Calculated properties

PET-MAD-S 1.6 (machine-learned potential) gives Hg4Cd2SeTe5 [Cm] a shear modulus (VRH average) of 11.64 GPa, a Young's modulus (Voigt–Reuss–Hill average) of 31.81 GPa, a Poisson's ratio (Hill) of 0.366, a longitudinal wave speed cL in a polycrystal of 2.804 km/s, a polycrystalline transverse sound velocity of 1.288 km/s and a θD from the mean sound velocity of 132.8 K.
DFT (LDA) predicts that Fe3GaAl2 [P4/mmm] has a shear modulus (VRH average) of 113.0 GPa, a Young's modulus (Voigt–Reuss–Hill average) of 286.9 GPa, an elastic modulus C11 of 299.5 GPa, an elastic modulus C12 of 160.1 GPa, an elastic modulus C13 of 162.0 GPa and an elastic modulus C33 of 298.9 GPa.
PET-OMAD-S (machine-learned potential) predicts that La3Al2In4 [C2/m] has a shear modulus (VRH average) of 22.37 GPa, a Young's modulus (Voigt–Reuss–Hill average) of 58.72 GPa, a Poisson's ratio (Hill) of 0.312, a longitudinal wave speed cL in a polycrystal of 3.520 km/s, a polycrystalline transverse sound velocity of 1.840 km/s and a θD from the mean sound velocity of 206.9 K.
DFT-PBEsol predicts that LaCdPSe [R-3m] (on the lattice of LaCdPS) has a shear modulus (VRH average) of 27.11 GPa, a Young's modulus (Voigt–Reuss–Hill average) of 72.59 GPa, an elastic modulus C11 of 110.6 GPa, an elastic modulus C12 of 61.31 GPa and an elastic modulus C13 of 58.10 GPa.
MACE-MPA-0 (machine-learned potential) gives Ba3Lu2Se6 [I4/mmm] a shear modulus (VRH average) of 10.49 GPa, a Young's modulus (Voigt–Reuss–Hill average) of 28.99 GPa, an elastic modulus C11 of 55.09 GPa, an elastic modulus C12 of 46.36 GPa, an elastic modulus C13 of 23.47 GPa and an elastic modulus C33 of 72.98 GPa.
PET-OMAD-S (machine-learned potential) gives Sc5As4Se [I4/m] a shear modulus (VRH average) of 53.96 GPa, a Young's modulus (Voigt–Reuss–Hill average) of 134.2 GPa, an elastic modulus C11 of 188.1 GPa, an elastic modulus C12 of 45.60 GPa, an elastic modulus C13 of 27.19 GPa and an elastic modulus C33 of 209.0 GPa.
PET-OMat-S (machine-learned potential) predicts that FeAg3 [Pm-3m] (remark: not the ground state) has a shear modulus (VRH average) of 15.56 GPa, a Young's modulus (Voigt–Reuss–Hill average) of 44.33 GPa, an elastic modulus C11 of 104.0 GPa, an elastic modulus C12 of 95.53 GPa, an elastic modulus C44 of 34.21 GPa and a Poisson's ratio (Hill) of 0.425.
PET-MAD-S 1.6 (machine-learned potential) gives Ag4In4S6TeSe [P1] a shear modulus (VRH average) of 10.96 GPa, a Young's modulus (Voigt–Reuss–Hill average) of 30.27 GPa, a Poisson's ratio (Hill) of 0.381, a longitudinal wave speed cL in a polycrystal of 3.320 km/s, a polycrystalline transverse sound velocity of 1.457 km/s and a θD from the mean sound velocity of 165.5 K.
PET-OMat-S (machine-learned potential) predicts that Zr2PtSi2 [Immm] has a shear modulus (VRH average) of 88.71 GPa, a Young's modulus (Voigt–Reuss–Hill average) of 222.6 GPa, a Poisson's ratio (Hill) of 0.254, a longitudinal wave speed cL in a polycrystal of 5.657 km/s, a polycrystalline transverse sound velocity of 3.247 km/s and a θD from the mean sound velocity of 416.6 K.
MACE-MPA-0 (machine-learned potential) gives Hf8In [I4/mmm] a shear modulus (VRH average) of 41.57 GPa, a Young's modulus (Voigt–Reuss–Hill average) of 111.0 GPa, an elastic modulus C11 of 173.4 GPa, an elastic modulus C12 of 62.64 GPa, an elastic modulus C13 of 101.5 GPa and an elastic modulus C33 of 136.9 GPa.
PET-OMat-S (machine-learned potential) predicts that TiMoAl6 [C2/m] has a shear modulus (VRH average) of 88.72 GPa, a Young's modulus (Voigt–Reuss–Hill average) of 213.8 GPa, a Poisson's ratio (Hill) of 0.205, a longitudinal wave speed cL in a polycrystal of 7.621 km/s, a polycrystalline transverse sound velocity of 4.643 km/s and a θD from the mean sound velocity of 613.5 K.
MACE-MPA-0 (machine-learned potential) gives Zr3Fe2Cu [P4/mmm] a shear modulus (VRH average) of 38.33 GPa, a Young's modulus (Voigt–Reuss–Hill average) of 103.9 GPa, an elastic modulus C11 of 186.8 GPa, an elastic modulus C12 of 70.29 GPa, an elastic modulus C13 of 96.26 GPa and an elastic modulus C33 of 175.9 GPa.
vdW-DF-cx gives La2CI2 [P-3m1] a shear modulus (VRH average) of 17.43 GPa, a Young's modulus (Voigt–Reuss–Hill average) of 44.16 GPa, an elastic modulus C11 of 77.34 GPa, an elastic modulus C12 of 27.29 GPa and an elastic modulus C13 of 12.17 GPa.
MACE-MPA-0 (machine-learned potential) predicts that Zn2STe [I-42d] has a shear modulus (VRH average) of 25.68 GPa, a Young's modulus (Voigt–Reuss–Hill average) of 66.34 GPa, an elastic modulus C11 of 78.71 GPa, an elastic modulus C12 of 43.38 GPa, an elastic modulus C13 of 42.63 GPa and an elastic modulus C33 of 65.05 GPa.
PET-OMAD-S (machine-learned potential) gives AuCuS [Cmcm] a shear modulus (VRH average) of 21.57 GPa, a Young's modulus (Voigt–Reuss–Hill average) of 58.54 GPa, a Poisson's ratio (Hill) of 0.357, a longitudinal wave speed cL in a polycrystal of 3.266 km/s, a polycrystalline transverse sound velocity of 1.540 km/s and a θD from the mean sound velocity of 197.6 K.
MACE-MPA-0 (machine-learned potential) predicts that CuFeBr2I2 [P1] has a shear modulus (VRH average) of 4.44 GPa, a Young's modulus (Voigt–Reuss–Hill average) of 10.66 GPa, a Poisson's ratio (Hill) of 0.200, a longitudinal wave speed cL in a polycrystal of 1.725 km/s, a polycrystalline transverse sound velocity of 1.056 km/s and a θD from the mean sound velocity of 104.1 K.
SevenNet-0 (machine-learned potential) gives Ca3Mg2Ge4 [C2/m] a shear modulus (VRH average) of 15.18 GPa, a Young's modulus (Voigt–Reuss–Hill average) of 40.94 GPa, a Poisson's ratio (Hill) of 0.348, a longitudinal wave speed cL in a polycrystal of 4.274 km/s, a polycrystalline transverse sound velocity of 2.061 km/s and a θD from the mean sound velocity of 240.1 K.
PET-OMat-S (machine-learned potential) predicts that TiPt4Al3 [P4/mmm] has a shear modulus (VRH average) of 40.38 GPa, a Young's modulus (Voigt–Reuss–Hill average) of 112.8 GPa, an elastic modulus C11 of 208.2 GPa, an elastic modulus C12 of 201.8 GPa, an elastic modulus C13 of 115.7 GPa and an elastic modulus C33 of 358.6 GPa.
PET-OMat-S (machine-learned potential) gives Ni2Cu2Zn [R-3m] a shear modulus (VRH average) of 58.27 GPa, a Young's modulus (Voigt–Reuss–Hill average) of 154.8 GPa, an elastic modulus C11 of 255.6 GPa, an elastic modulus C12 of 105.9 GPa, an elastic modulus C13 of 92.91 GPa and an elastic modulus C33 of 260.8 GPa.
PET-MAD-S 1.6+D3(BJ) (machine-learned potential) predicts that IFCl2 [P-1] has a shear modulus (VRH average) of 6.36 GPa, a Young's modulus (Voigt–Reuss–Hill average) of 16.07 GPa and a Poisson's ratio (Hill) of 0.264.
MACE-MPA-0 (machine-learned potential) predicts that Sn2ZrO4 [P42/mbc] has a shear modulus (VRH average) of 15.33 GPa, a Young's modulus (Voigt–Reuss–Hill average) of 41.89 GPa, an elastic modulus C11 of 55.65 GPa, an elastic modulus C12 of 52.34 GPa, an elastic modulus C13 of 32.16 GPa and an elastic modulus C33 of 140.2 GPa.
PET-MAD-S 1.6 (machine-learned potential) predicts that In6AlP2Sb5 [R3m] has a shear modulus (VRH average) of 22.36 GPa, a Young's modulus (Voigt–Reuss–Hill average) of 58.18 GPa, an elastic modulus C11 of 79.21 GPa, an elastic modulus C12 of 32.85 GPa, an elastic modulus C13 of 30.06 GPa and an elastic modulus C33 of 95.54 GPa.
SevenNet-0 (machine-learned potential) predicts that V4SnC2Se [P-6m2] has a shear modulus (VRH average) of 47.36 GPa, a Young's modulus (Voigt–Reuss–Hill average) of 130.5 GPa, an elastic modulus C11 of 267.5 GPa, an elastic modulus C12 of 157.0 GPa, an elastic modulus C13 of 127.8 GPa and an elastic modulus C33 of 250.7 GPa.
PET-OMat-S (machine-learned potential) predicts that Mg2Pt9Ir [P4/mmm] has a shear modulus (VRH average) of 76.18 GPa, a Young's modulus (Voigt–Reuss–Hill average) of 203.1 GPa, an elastic modulus C11 of 274.2 GPa, an elastic modulus C12 of 176.3 GPa, an elastic modulus C13 of 160.7 GPa and an elastic modulus C33 of 278.4 GPa.
SevenNet-l3i5 (machine-learned potential) predicts that SrBaNb2O6 [P4/mmm] has a shear modulus (VRH average) of 72.64 GPa, a Young's modulus (Voigt–Reuss–Hill average) of 190.5 GPa, an elastic modulus C11 of 318.2 GPa, an elastic modulus C12 of 94.85 GPa, an elastic modulus C13 of 92.56 GPa and an elastic modulus C33 of 316.2 GPa.
SevenNet-l3i5+D3(BJ) (machine-learned potential) gives Ag2N2C2SO [Pm] a shear modulus (VRH average) of 5.93 GPa, a Young's modulus (Voigt–Reuss–Hill average) of 15.83 GPa, a Poisson's ratio (Hill) of 0.334, a longitudinal wave speed cL in a polycrystal of 2.479 km/s, a polycrystalline transverse sound velocity of 1.237 km/s and a θD from the mean sound velocity of 161.0 K.
MACE-MPA-0 (machine-learned potential) predicts that Ti2In [Cmcm] has a shear modulus (VRH average) of 34.62 GPa, a Young's modulus (Voigt–Reuss–Hill average) of 93.34 GPa, a Poisson's ratio (Hill) of 0.348, a longitudinal wave speed cL in a polycrystal of 4.869 km/s, a polycrystalline transverse sound velocity of 2.350 km/s and a θD from the mean sound velocity of 296.8 K.
PET-OMat-S (machine-learned potential) gives CuCo4 [I4/m] a shear modulus (VRH average) of 78.16 GPa, a Young's modulus (Voigt–Reuss–Hill average) of 204.7 GPa, an elastic modulus C11 of 268.7 GPa, an elastic modulus C12 of 125.5 GPa, an elastic modulus C13 of 145.5 GPa and an elastic modulus C33 of 239.6 GPa.
PET-MAD-S 1.6 (machine-learned potential) gives BaSeI [Immm] a shear modulus (VRH average) of 8.46 GPa, a Young's modulus (Voigt–Reuss–Hill average) of 21.92 GPa, a Poisson's ratio (Hill) of 0.296, a longitudinal wave speed cL in a polycrystal of 2.527 km/s, a polycrystalline transverse sound velocity of 1.360 km/s and a θD from the mean sound velocity of 130.5 K.
PET-OMat-S (machine-learned potential) gives Fe6Cu3PdMn2 [P4/mmm] a shear modulus (VRH average) of 80.66 GPa, a Young's modulus (Voigt–Reuss–Hill average) of 204.3 GPa, an elastic modulus C11 of 286.4 GPa, an elastic modulus C12 of 45.82 GPa, an elastic modulus C13 of 113.6 GPa and an elastic modulus C33 of 194.7 GPa.
MACE-MPA-0 (machine-learned potential) gives LiZn2ScO4 [I-42m] a shear modulus (VRH average) of 38.98 GPa, a Young's modulus (Voigt–Reuss–Hill average) of 103.6 GPa, an elastic modulus C11 of 126.8 GPa, an elastic modulus C12 of 85.74 GPa, an elastic modulus C13 of 86.20 GPa and an elastic modulus C33 of 136.2 GPa.
DFT (r2SCAN) gives Co15AgSn4 [P4/mmm] (remark: doubtful) a shear modulus (VRH average) of 58.20 GPa, a Young's modulus (Voigt–Reuss–Hill average) of 153.5 GPa, an elastic modulus C11 of 172.6 GPa, an elastic modulus C12 of 118.2 GPa, an elastic modulus C13 of 125.5 GPa and an elastic modulus C33 of 193.2 GPa.